Calculated properties

crystal, case, method, Ge-F distance (bond that the reaction forms) [Å], Ge-F Mayer bond order (bond that the reaction forms)
the product complex of the gas-phase ligand exchange TiF4 + GeH4 → TiHF3 + GeH3F, singlet, ωB97X-D3(BJ), 1.80, 0.70
association complex formed by AlF3 and GeH4 in the gas phase before they exchange ligands to yield AlHF2 and GeH3F, singlet, ωB97X-D3(BJ), 3.08, 0.02